Within DFT (r2SCAN), an O atom (bonded to 2 Ga and 1 Zn; 3.67 Å from the defect) at an O vacancy holding one H (charge -1; as H on metal; the missing O was bonded to 2 Ga and 2 Zn; nearest metals Zn at 2.0 Å, Ga at 2.0 Å, Zn at 2.0 Å, Ga at 2.4 Å and Zn at 3.3 Å) in InGaZnO₄ in the amorphous phase (remark: such values missed their lab check; a learned potential made the glass; metals trap two of the electrons, and in HSE06 such forms are almost never as stable as charge +1) is found to have an electric quadrupole coupling constant C_Q of the O-17 nucleus of 4.60 MHz and a quadrupolar asymmetry of 0.58.

the conversion of adsorbed Ti(NH)I₂ and adsorbed hydrogen into adsorbed Ti(NH)I and adsorbed HI on N/Ti-terminated TiN(100) was studied in RPBE//rev-vdW-DF2 (remark: this method puts whole depositions too far uphill), where its reaction energy relative to isolated adsorbed species, without coadsorbate interactions equals 1.97 eV.

The (Cuᵢ–N_O) defect complex in alpha-quartz SiO₂ (defect charge +2, C1 point symmetry) was studied in HSE06 at r2SCAN's lattice, where its mean N–Si distance (defect N to 2 Si neighbours) equals 1.762 Å.

Within ωB97X-D3(BJ), the gas-phase silylation Ru(EtCp)(dmpd) + SiH4 → Ru(SiH3)(dmpd) + EtCpH (EtCpH: 1-ethylcyclopentadiene, dmpd: 2,4-dimethylpentadienyl) is found to have a molar reaction entropy ΔrS at T = 298 K and p = 1 bar of 68.5 J/(mol K) and a zero-point energy correction to the reaction enthalpy of 1.5 kJ mol⁻¹.

Within rev-vdW-DF2, MoO2(CH3C(O)CHC(CH2)O)(acac) adsorbed on Mo(321) (acac: acetylacetonate) is found to have a longest C–O bond in the adsorbed species of 1.40 Å and a d_C–H of the adsorbed species of 1.15 Å.

the bond scission of adsorbed SiIN(CH₃)₂ that gives N(CH₃)₂* and SiI* on the Si-terminated (101̄2) surface of NbSi₂ was studied in harmonic transition-state theory on rev-vdW-DF2 (remark: this method missed its lab check on barriers; a pose with a barely broken bond is lower), where its log10 of the reverse rate constant in s⁻¹ at 300 °C, per site at unit coverages equals 7.0.

An O atom (bonded to C, and to Al of the surface) of intact adsorbed HCOOH on clean AlN(101̄0) (at a coverage of 1.08/nm²) was studied in HSE06 ΔSCF on r2SCAN+rVV10 geometries (remark: its lab check passed, but had no case like this; at best metastable, as a reacted form is lower), where its O 1s XPS peak position on a binding-energy scale zeroed at the adsorbate-free surface's vacuum level and calibrated with one measured line equals 535.37 eV.

one tin atom replacing a host atom 4.0 Å beneath the (0001) face of ferromagnetic cobalt was studied in rev-vdW-DF2 (remark: this method missed its lab check on pure metals), where its substitution energy (Sn taken from solid α-Sn, Co returned to ferromagnetic solid Co) equals 0.79 eV.

Within r2SCAN + Landauer transport, an interstitial oxygen impurity at the asymmetric Σ75 (3 4̄ 0)/(2 1̄1 10) grain boundary with 52.2° misorientation in RuAl (CsCl structure) (stability rank 2 (of 127 sites, from the most stable down) by ML interatomic potential, 0.75 solute atoms per nm² of area) (remark: this method missed its lab check on pure metals' clean boundaries; it moved off that site as it relaxed) is found to have a RA_doped − RA_clean of 0.081 fΩ m², an area-normalized resistance of 1.42 fΩ m², an average electron reflection coefficient, incident from the (3 4̄ 0) grain of 65.8 %, an average electron reflection coefficient, incident from the (2 1̄1 10) grain of 66.0 % and an area-normalized Landauer conductance of 0.4637 ×10¹⁵ S/m².

La-doped polar orthorhombic Hf₀.₅Zr₀.₅O₂ (Pca2₁) with La on 6.25% of cation sites and charge-compensating vacancies on 1.56% of O sites (Hf₁₅Zr₁₅La₂O₆₃ SQS supercell, one configuration, matched to the polar phase's (111) plane at +2% biaxial strain, own lowest-energy orientation) was studied in r2SCAN+rVV10, where its effective coordination number of O equals 3.3 and its mean bond length around O equals 2.151 Å.

GaMe3 adsorbed on amorphous Al2O3 with 7.2 F per nm² (coverage 0.90 per nm², reacted: split into GaC2H6 (on F) and CH3 (on Al), 1 Ga-C bond opened) was studied in r2SCAN+rVV10 (remark: not checked against measurements; one small patch, and a learned potential made the glass; the surface is metastable, as it has a lower form; other products may be lower), where its energy of reactive adsorption from the gas phase, negative for exothermic adsorption equals -1.15 eV.

Within rev-vdW-DF2 with spin-orbit coupling, a vdW heterobilayer (top layer HfSe₂, bottom layer GaSe, parallel orientation, AbbA CaB stacking) (stacking listed bottom to top, anions in uppercase, layers strained to a common in-plane lattice constant) (remark: not checked against measurements) is found to have a Γ-point valence band edge referenced to the upper vacuum level of -5.539 eV, a layer-resolved VBM weight (layer 1, numbered bottom to top) of 0.00 %, a layer-resolved VBM weight (layer 2, numbered bottom to top) of 100 %, a conduction band minimum at M relative to the top vacuum level of -5.161 eV, a contribution of layer 1 from the bottom to the conduction band minimum of 1 % and a contribution of layer 2 from the bottom to the conduction band minimum of 99 %.

Within HSE06-D3(BJ)//r2SCAN+rVV10, the reaction AsH3(g) + H* → AsH2* + H2(g) (exchange with a surface group; the two bonds swap partners) at a surface Si atom at a step's edge on H-terminated Si(001)-(2×1) with nonrebonded SB steps (4.73 nm² surface cell) (remark: not checked against measurements) is found to have an activation energy with respect to the adsorbed reactant of 2.07 eV, an ETS relative to separated reactants of 1.74 eV, a ΔE‡_rev (adsorbed products) of 2.23 eV and an overall kinetic barrier for reaction and desorption (largest cumulative climb between any state and a later one) of 2.07 eV.

Within harmonic transition-state theory on optB88-vdW//rev-vdW-DF2, the reaction Ru(Me-amd)(CO)* → Ru(CO)* + Me-amd* on Ru(10-15) (Me-amd: N,N'-dimethylacetamidinate) (remark: the same calculation in rev-vdW-DF2 missed its lab check on barriers) is found to have a log10(k1/s⁻¹), forward step, T = 200 °C of 7.4, a log10(k1/s⁻¹), forward step, T = 300 °C of 8.4, a log10(k1/s⁻¹), forward step, T = 400 °C of 9.1 and a log10 of the reverse rate constant in s⁻¹ at 300 °C, per site at unit coverages of 5.7.

Within DFT (r2SCAN), an O atom (bonded to 1 In, 1 Ga and 1 Zn at 1.80 to 2.14 Å) in amorphous 1:1:2 indium-gallium-zinc oxide (quenched structure 4, no defects) (remark: such values missed their lab check; a learned potential made the glass) is found to have an electric quadrupole coupling constant C_Q of the O-17 nucleus of 5.68 MHz and a quadrupolar asymmetry of 0.34.

The reaction Ta-O + NH3 → Ta-NH2 + H-O of one molecule with one Ta-O bond in Ta₂O₅ glass (for one 2.07 Å Ta–O linkage taken as typical, its attacked Ta having 6 bonds to O and its outgoing O bridging 3 Ta at 106° and 106° to the linkage, computed at the transition state) was studied in r2SCAN+rVV10 (remark: a learned potential made the glass; other bonds change too; the attacked bond doesn't fully break; a higher saddle may lie on the way), where its Bader charge on Ta at the site of attack equals 2.92 e, its Bader charge on the leaving O atom equals -1.30 e, its q_Bader(N of the molecule) equals -1.48 e and its Bader charge of the transferred hydrogen equals 0.60 e.